O vacancy near the interfaces of HfO₂ over SiO₂ on Si(001), 0.1 Å into the amorphous SiO2 from interface 3, the second interface of SiO2 with HfO2, at a site bonded to 3 Hf | HISS (remark: one site in one model; shallow levels aren't counted) | stable charge with the Fermi level at the VBM of Si: 1 e | stable charge with the Fermi level at the CBM of Si: 0.00 e
oxygen vacancy with added chlorine near the interface between Al₂O₃ and (001) silicon, 0.2 Å into the amorphous Al2O3 from interface 1, the upper (001) face of Si against Al2O3 | TASK (remark: one site in one model; shallow levels aren't counted) | stable charge with the Fermi level at the VBM of Si: 1 e | stable charge with the Fermi level at the CBM of Si: -1 e
normal Si–Si bond carrying an added N atom close to the Si(001)/Si₄O₅N₂ interface, 0.1 Å into the amorphous Si4O5N2 from interface 2 | r2SCAN (remark: one site in one model; shallow levels aren't counted; the defect moves or rebonds away from this site) | stable charge with the Fermi level at the VBM of Si: 0.00 e | stable charge with the Fermi level at the CBM of Si: -1 e
As in the Si dangling-bond site backed by two Si and one O, near the interface between HfO₂ and Si(001), 0.5 Å into the Si from interface 1, the upper (001) face of Si against HfO2 | HISS (remark: one site in one model; shallow levels aren't counted) | stable charge with the Fermi level at the VBM of Si: 0.00 e | stable charge with the Fermi level at the CBM of Si: -2 e
Si-site Cu complexed with H in the vicinity of the Si(001)–SiO₂ interface, 3.6 Å into the Si from interface 1 | HISS (remark: one site in one model; shallow levels aren't counted) | stable charge with the Fermi level at the VBM of Si: 0.00 e | stable charge with the Fermi level at the CBM of Si: -2 e